cobalt metal (P6₃/mmc), [1̄21̄0]-oriented step edge on the (101̄0) face, monolayer-high step on the unreconstructed (202̄1) vicinal surface, 7.9 Å wide terraces with closely spaced top two planes, PBEsol minimum-energy edge termination with 8-fold coordinated Co as its least coordinated atom
functional: RPBE on rescaled PBEsol geometries
remark: such dipoles came out smaller than the few measured ones
step dipole moment per repeat unit (positive when it reduces the work function): -0.016 D

moly disilicide, [11̄0]-oriented step edge on the (110) face, stoichiometric single-layer step on vicinal C11b (3 3 2̄), unreconstructed, L_terrace = 11.7 Å, PBEsol second-lowest-energy termination at midpoint chemical potentials, least-coordinated Si with CN 5
functional: GGA-PBEsol
remark: such dipoles came out smaller than the few measured ones
step dipole moment per repeat unit (positive when it reduces the work function): -0.240 D